First-principles data

a-In–Ga–Zn–O with cation ratio In:Ga:Zn = 5:1:6, In atom (neighbours O at 2.05, 2.05 and 2.14 Å; nearest metal Zn at 3.34 Å; 1.96 Å from the defect) with the most spin in its sphere at an O vacancy holding one H (charge 0; as H on metal; the missing O was bonded to 2 In and 2 Zn; nearest metals In at 2.0 Å, Zn at 2.0 Å, In at 2.2 Å, Zn at 2.7 Å and Ga at 3.6 Å) by r2SCAN (remark: a learned potential made the glass; this form is never the stable one in HSE06) -> atomic s spin population ρs in the PAW sphere 0.149 electrons, l = 1 projected spin population in the atom's PAW augmentation sphere 0.117 electrons, spin-up minus spin-down d occupation in the atom's PAW sphere -0.004 electrons
gas-phase ion-pair formation e⁻ + Zr(OEt)3 → Zr(OEt)2⁺ + OEt⁻ + e⁻ by ωB97M-V//ωB97X-D3(BJ) (remark: not checked against measurements) -> reaction threshold energy from thermochemistry at 0 K 9.20 eV
gas-phase reaction GaCl2(NMe2) → GaHCl2 + MeN=CH2 by PBE0-D3(BJ) -> magnitude of the imaginary frequency at the transition state 750 cm-1, internuclear distance of the partially broken C-H bond in the activated complex 1.660 Å, internuclear distance of the partially broken Ga-N bond in the activated complex 1.988 Å, forming Ga-H bond length in the transition state 1.710 Å
bare Ru(0001), reaction [C2H3O2]* + Hf(NEtMe)4 → NEtMe* + [C2H3O2]Hf(NEtMe)3* (Hf(NEtMe)4 = tetrakis(ethylmethylamido)hafnium) at a full inhibitor layer of acetic acid (bound by AcOH → C2H3O2* + ½ H2; 7.6 per nm²), less one molecule per cell,, 1.57 nm² cell by r²SCAN+rVV10 (remark: not checked against measurements; from a constrained structure, not a true saddle) -> apparent barrier (transition state vs. separated reactants) 2.08 eV, ETS − EIS, with the adsorbed state as initial state (IS) 2.83 eV